DFT results

Q: What does r2SCAN+D3(BJ)-ATM give for Cd substituting for In in Zn2InPN4 (Pmn21) (1 in 4) (remark: doubtful: it includes the strain energy of another functional's geometry)?
A: The energy of substitution is 1.99 eV.

Q: What does HSE06 hybrid DFT give for lithium at the manganese position (LiMn) in AlB2-type MnB₂ (substitution level 1/8) (remark: not the ground state; doubtful: it includes the strain energy of another functional's geometry)?
A: The energy of substitution is 0.36 eV.

Task: estimate the PET-MAD-S 1.6 (machine-learned potential) result for iridium at the lead position (IrPb) in orthorhombic PbO₂ (No. 62) (substitution level 1/8).
Answer: energy of substitution 0.65 eV

Task: estimate the SG4 result for Si substituting for Ge in Ti5GeSb2 (C2/c) (1 in 4) (remark: doubtful: it includes the strain energy of another functional's geometry).
Answer: energy of substitution -0.35 eV

Q: What does DFT (PBEsol) give for carbon at the sulfur position (CS) in trigonal Pd₂InS₃ (No. 164) (substitution level 1/18)?
A: The energy of substitution is 3.57 eV.

Task: estimate the rev-vdW-DF2 result for sulfur at the selenium position (SSe) (site 3 of 4) in monoclinic HfZr₂TaSe₈ (No. 10) (substitution level 1/16).
Answer: energy of substitution -0.54 eV

Q: What does PET-MAD-S 1.6 (machine-learned potential) give for W substituting for Mo in Mo6BiSe8 (R-3) (1 in 12) (remark: doubtful: the cells may differ in a second way, such as a distortion that only some of them made, so their differences needn't come from the stated change)?
A: The energy of substitution is 0.46 eV.

Task: estimate the DFT-LDA result for hafnium at the strontium position (HfSr) in tetragonal SrRuRhP₂ (No. 119) (substitution level 1/5) (remark: doubtful: it includes the strain energy of another functional's geometry).
Answer: energy of substitution 1.78 eV

Task: estimate the DFT (PBEsol) result for iodine at the sulfur position (IS) (site 2 of 2) in tetragonal BaLaMn₂S₅ (No. 123) (substitution level 1/20) (remark: not the ground state).
Answer: energy of substitution 1.18 eV

Q: What does r2SCAN meta-GGA give for tin at the indium position (SnIn) in trigonal La₂Pd₄InAl (No. 164) (substitution level 1/4)?
A: The energy of substitution is -0.10 eV.

Q: What does r2SCAN+D3(BJ)-ATM give for chlorine at the selenium position (ClSe) in a sheet of Mo₂SSeTe₂ (substitution level 1/6) (remark: doubtful: it includes the strain energy of another functional's geometry)?
A: The energy of substitution is 0.73 eV.

Task: estimate the r2SCAN meta-GGA result for Si substituting for C (next to 3 Mo and 3 Ti) in TiMo3C2N2 (P3m1) (1 in 8).
Answer: energy of substitution 2.64 eV

Task: estimate the AM05 result for tin at the copper position (SnCu) in orthorhombic Ba₂CuO₃ (No. 71) (substitution level 1/5) (remark: doubtful: it includes the strain energy of another functional's geometry).
Answer: energy of substitution -0.10 eV

Task: estimate the r2SCAN+rVV10+SOC result for cadmium at the yttrium position (CdY) in orthorhombic SrYCuS₃ (No. 63) (substitution level 1/6).
Answer: energy of substitution 5.53 eV

Task: estimate the DFT (PBEsol) result for zirconium at the scandium position (ZrSc) (14-fold site) in rhombohedral Sc₄PtCu₂Ga (No. 166) (substitution level 1/16).
Answer: energy of substitution 0.47 eV

Task: estimate the DFT (PBEsol) result for indium at the palladium position (InPd) (6-fold site) in monoclinic Pd₇ZnAs₂Te₂ (No. 12) (substitution level 1/28).
Answer: energy of substitution 0.59 eV

Task: estimate the r2SCAN meta-GGA result for vanadium at the niobium position in tetragonal Ti₄Nb₄Rh (No. 139) (substitution level 1/12).
Answer: energy of substitution 0.12 eV

Q: What does DFT (PBEsol) give for F substituting for O (site 4 of 4) in GdInO3 (P63cm) (1 in 18)?
A: The energy of substitution is -0.38 eV.

Q: What does PET-OMat-S (machine-learned potential) give for antimony at the palladium position (SbPd) in cubic Pd₃In (No. 221) (substitution level 1/24)?
A: The energy of substitution is -0.61 eV.

Task: estimate the DFT (PBEsol) result for molybdenum at the indium position (MoIn) (6-fold site) in trigonal Pt₂In₃ (No. 164) (substitution level 1/18).
Answer: energy of substitution 2.55 eV

Q: What does r2SCAN+D3(BJ) give for antimony at the cadmium position (SbCd) (next to 4 Te) in orthorhombic ordered CdS₀.₂₅Te₀.₇₅ (No. 25) (substitution level 1/16) (remark: doubtful)?
A: The energy of substitution is 2.67 eV.

Task: estimate the r2SCAN meta-GGA result for antimony at the selenium position (SbSe) in tetragonal MgAl₂Se₄ (No. 121) (substitution level 1/20).
Answer: energy of substitution 2.55 eV

Q: What does HSE06 hybrid DFT give for chromium at the niobium position (CrNb) in L12 NbRu₃ (substitution level 1/8) (remark: doubtful)?
A: The energy of substitution is 2.57 eV.

Task: estimate the r2SCAN+SOC result for zinc at the platinum position (ZnPt) in rhombohedral Ti₂Pt₃Cu₃ (No. 155) (substitution level 1/12) (remark: doubtful: it includes the strain energy of another functional's geometry).
Answer: energy of substitution 0.98 eV